[HSE06 on r2SCAN geometries] low-density amorphous InGaZnO4 (5.53 g/cm³), Zn atom (bonded to 4 O; 2.82 Å from the defect) at interstitial H (charge +1; as a hydroxyl; nearest metals In at 2.6 Å, In at 2.7 Å, Zn at 2.8 Å, Zn at 3.0 Å and In at 3.1 Å) (remark: such values missed their lab check; a learned potential made the glass): quadrupole coupling C_Q of ⁶⁷Zn = 20.2 MHz